Simulation summary

near-interfacial O_i defect in an a-SiO2/a-InGaZnO4 stack, on the a-InGaZnO4 side, 1.1 Å from interface 2, bonds: 3 In at charge +2, 1 Ga and 2 Zn at charge -2 | HSE06 hybrid DFT (remark: one site in one model; the defect moves or rebonds away from this site; this method missed its lab check) | transition level above valence band of amorphous InGaZnO4 (+1/0): 1.18 eV | transition level below conduction band of amorphous InGaZnO4 (+1/0): 1.44 eV | transition level above valence band of amorphous SiO2 (+1/0): 2.34 eV | transition level below conduction band of amorphous SiO2 (+1/0): 5.13 eV
an O vacancy with added NH near the interface of amorphous Al2O3 on amorphous InGaZnO4, 5.1 Å into the amorphous Al2O3 from interface 1 | r2SCAN meta-GGA (remark: one site in one model; one charge is only metastable; the glass itself may hold the carrier; the passivant doesn't stay bonded at the defect; the same calculation in HSE06 missed its lab check) | transition level above valence band of amorphous InGaZnO4 (+1/0): -0.32 eV